DFT results

formula & symmetry & system & functional & remark & substitution energy [eV] \\
\hline
SnSi11 & #6 & B_Si (site 6 of 11), 1-in-22 replacement & DFT (PBEsol) & - & 0.78 \\
Hf4Ir3Cu & Pmm2 & Ni substituting for Cu, 1 in 4 & r2SCAN meta-GGA & - & -0.54 \\
Fr2TaCl6 & #225 & S_Cl, 1-in-24 replacement & HSE06 hybrid DFT & doubtful: the cells may be in different spin or electronic states, so their differences needn't come from the stated change & -0.37 \\
cinnabar-type cadmium telluride & #152 & Ni_Cd, 1-in-12 replacement & r2SCAN+rVV10 & doubtful: it includes the strain energy of another functional's geometry & 1.44 \\
Zr3AlC2 MAX phase & - & B_C, 1-in-16 replacement & HSE06 hybrid DFT & - & 1.30 \\
Ru2FeAl & R-3m & Au substituting for Ru, 1 in 16 & PET-OMat-S (machine-learned potential) & - & 0.40 \\
AgCrTiS4 & P2/m & Cd substituting for Cr, 1 in 4 & r2SCAN+rVV10 & - & 2.56 \\
zinc-blende indium antimonide & #216 & Sc_In, 1-in-16 replacement & r2SCAN+D3(BJ) & - & -0.67 \\
InGa3Te3Se & #156 & S_Se, 1-in-4 replacement & SevenNet-0+D3(BJ) (machine-learned potential) & - & -0.14 \\
BaMnGa2Ge & #10 & In_Ga, 1-in-12 replacement & DFT-LDA & doubtful: it includes the strain energy of another functional's geometry & 0.51 \\
bismuth dioxide & #15 & Zr_Bi (6-fold site), 1-in-12 replacement & HSE06 hybrid DFT & doubtful: it includes the strain energy of another functional's geometry & -6.05 \\
Bi4Ta2O11 & #2 & Hf_Ta (site 1 of 2), 1-in-4 replacement & SCAN & doubtful: it includes the strain energy of another functional's geometry & 0.00 \\
Ga2Al2AsSb3 & #6 & Pb_Ga (site 4 of 4), 1-in-8 replacement & DFT (PBEsol) & doubtful & 1.19 \\
IrPt3 & #221 & Ni_Ir, 1-in-8 replacement & SevenNet-l3i5 (machine-learned potential) & - & -0.67 \\
FeAl3Si2 & Pbcn & Ga substituting for Al (10-fold site), 1 in 12 & r2SCAN+rVV10 & doubtful: it includes the strain energy of another functional's geometry & 0.26 \\
Sr2Cu4ZnSi3 & #21 & Ge_Si (4-fold site), 1-in-9 replacement & HSE06 hybrid DFT & doubtful: it includes the strain energy of another functional's geometry & -0.21 \\